Computed values

Formula; Space group; Functional; Remark; Highest zone-center phonon [cm-1]
ordered Ta₀.₄Nb₀.₆; Fmmm, #69; HSEsol; without LO-TO splitting; 168
ordered Mg₀.₅Zn₀.₅Y; Fm3̄m, #225; MACE-MPA-0 (machine-learned potential); without LO-TO splitting; 213